Y6InGaN8 (#12), -1.6% uniaxial strain along [010] by DFT-LDA → maximum first-shell bond length around indium 2.369 Å, ⟨ε⊥⟩ 0.479 %
MoNbSi4 (Amm2) by PET-MAD-S 1.6 (machine-learned potential) (remark: doubtful: it relaxed to a cell whose proportions differ from the given one's by over 8%) → GH 87.43 GPa, aggregate Young's modulus Y (VRH) 223.6 GPa
Ca4PSbO (Amm2), Amm2 order with 67% unlike pairs by r2SCAN meta-GGA (remark: doubtful: it includes the strain energy of another functional's geometry) → total energy with respect to the I4mm-ordered phase 12.58 meV atom⁻¹
Ba2TiNbO6 (#123) by GGA-PBE → V/N 14 A^3/atom